## monoclinic Sc4YN5 (space group C2/m, No. 12)
PET-MAD-S 1.6 (machine-learned potential) results
lowest zone-centre optic mode frequency (negative when imaginary): 175.6 1/cm

## orthorhombic strontium chloride (space group Pnnm, No. 58), on the lattice of CaCl2
DFT (r2SCAN) results
lowest zone-centre optic mode frequency (negative when imaginary): -27.58 1/cm

## orthorhombic CrMoC2 (space group Pmm2, No. 25)
SevenNet-l3i5 (machine-learned potential) results
lowest zone-centre optic mode frequency (negative when imaginary): 134.4 1/cm

## SnSiO4 (space group I-4)
DFT (PBEsol) results
lowest zone-centre optic mode frequency (negative when imaginary): 119.8 1/cm
⟨ε_∞⟩: 2.632
directionally averaged long-wavelength refractive index: 1.622
birefringence Δn (n_e − n_o): 0.018

## TaNbN (space group P3m1)
PET-OMAD-S (machine-learned potential) results
lowest zone-centre optic mode frequency (negative when imaginary): 101.8 1/cm

## SiO2 (space group Imma), +0.8% biaxial strain in the (100) plane
DFT (PBE) results
lowest zone-centre optic mode frequency (negative when imaginary): -48.98 1/cm

## Ca2TiSnO6 (space group P4/mmm)
DFT (PBE) results
lowest zone-centre optic mode frequency (negative when imaginary): -210.5 1/cm
⟨ε_∞⟩: 4.971
directionally averaged long-wavelength refractive index: 2.229
birefringence Δn (n_e − n_o): 0.045

## orthorhombic Fe3Pt4Ni5 (space group Pmmm, No. 47)
EAM (force field) results
lowest zone-centre optic mode frequency (negative when imaginary): 67.23 1/cm

## ScInN2 (space group P4/mmm), +1% uniaxial strain along [110], other dimensions held
DFT (r2SCAN) results
lowest zone-centre optic mode frequency (negative when imaginary): 152.5 1/cm

## tetragonal BaCaHf2O6 (space group I4mm, No. 107)
MACE-MPA-0 (machine-learned potential) results
lowest zone-centre optic mode frequency (negative when imaginary): -116.5 1/cm

## cubic lanthanum aluminate, -2% biaxial strain in the (111) plane
DFT (r2SCAN) results
lowest zone-centre optic mode frequency (negative when imaginary): 157.0 1/cm

## anatase titanium dioxide
DFT (PBEsol) results
lowest zone-centre optic mode frequency (negative when imaginary): 139.5 1/cm
⟨ε_∞⟩: 6.716
experimental value: electronic permittivity = 6.25 (anatase, single crystal, from square of refractive index)